First-principles data

formula; symmetry; system; theory; remark; net magnetic moment μ [Bohr magnetons per atom]
FePt2Au; -; (11-20) film, about 8 Å thick, with Cu for the outermost Au; HSE06 hybrid DFT; -; 1.02
Mn2Ga2Si; -; thin film exposing the (0001) face, roughly 10 angstroms thick, using the ordered phase's crystallographic axes, outermost gallium atoms replaced by indium; DFT (PBEsol); -; 0.80
(110)-oriented Co5Pd surface; P4/mmm; slab thickness = 3.6 Å; r2SCAN+SOC; -; 1.63
Sb2CrS6; C2/m; 2D sheet, 1-layer; r2SCAN+rVV10; -; 0.25
(100)-oriented DyCuAs2 surface; P4/nmm; slab thickness = 3.9 Å; DFT (PBEsol); -; 1.14
NaBa2RuO6; Fm-3m; (110) surface, 11.6 Å film; DFT (PBEsol); -; 0.08
(11-20)-oriented TaCrAlC surface; P-6m2; slab thickness = 4.5 Å; DFT (PBEsol); -; 0.02
(10-10)-oriented FeCo4Pt surface; P6/mmm; slab thickness = 10.4 Å; DFT (PBEsol); -; 1.66
CrSCl; P3m1; -; r2SCAN+rVV10; -; 1.00
(010)-oriented RuCoNi surface; Pmm2; slab thickness = 8.9 Å; vdW-DF-cx; -; 0.56
Ti3Co8Al; Pmmm; -; DFT (PBEsol); -; 0.09
Ta2NiS4; P-3m1; -; r2SCAN+rVV10; doubtful: differences from other cells or methods may come from unequal k-meshes, smearings or other settings; 0.20
(0001)-oriented La3Co3Sb surface; P6_3/m; slab thickness = 6.4 Å; DFT (PBEsol); -; 0.00
PtNi2; -; (001) film, about 11 Å thick; r2SCAN meta-GGA; -; 0.70
Ni4Te3SO4; I4mm; -; DFT (PBEsol); -; 0.02
FrCrSe2; -; thin film exposing the (11-20) face, roughly 8 angstroms thick, using the ordered phase's crystallographic axes, outermost francium atoms replaced by sodium; DFT (PBEsol); -; 0.75
Na2MoCl2F4; C2/m; -; DFT-LDA; -; 0.22
MnNi2S6; C2/m; 2D sheet, 2-layer; HISS; -; 0.33
Fe2Pd8Au; -; thin film exposing the (001) face, roughly 12 angstroms thick, using the ordered phase's crystallographic axes, outermost palladium atoms replaced by nickel; HSE12s; -; 0.95
(110)-oriented LiNbFeSn surface; F-43m; slab thickness = 8.6 Å; DFT (PBEsol); -; 0.25
Ti2GaN; -; thin film exposing the (11-20) face, roughly 9 angstroms thick, using the ordered phase's crystallographic axes, outermost titanium atoms replaced by hafnium; HSE06 hybrid DFT; -; 0.07
ThCrS3; Pnma; -; TM; not the ground state; 0.40
CoPt3Ni3; Imm2; -; DFT-LDA; -; 0.68
CrAsTe; P2_13; -; DFT-LDA; -; 1.00
CoPt5Ni4; P4/mmm; (110) surface, 7.6 Å film; HSE06 hybrid DFT; -; 0.84
(110)-oriented PuRu surface; Pm-3m; slab thickness = 4.7 Å; WC; doubtful; 2.22
Y2RuFe3; P6_3/mmc; -; HSEsol; -; 1.19
(110)-oriented Co3Cu surface; P4/mmm; slab thickness = 8.7 Å; r2SCAN meta-GGA; -; 1.38
(10-10)-oriented Sc3Ir2Co surface; P-3m1; slab thickness = 11.6 Å; HSE06 hybrid DFT; -; 0.19
(100)-oriented CrFeCo2 surface; I-4m2; slab thickness = 3.5 Å; HSEsol; -; 2.76
(100)-oriented FePtPdNi surface; I-4m2; slab thickness = 3.8 Å; BEEF-vdW; -; 1.19
Fe4Co6NiPd5; P-1; -; HISS; -; 1.69